We ran PBEsol on Al2In2PSb3 (P3m1, trigonal) and found that its lowest optical phonon at the zone centre (negative if imaginary) is 24.07 cm⁻¹, its mean lattice thermal conductivity at 300 K is 5.420 W/(m K) and its mean lattice thermal conductivity at 300 K with a single isotope of each element is 5.444 W/(m K).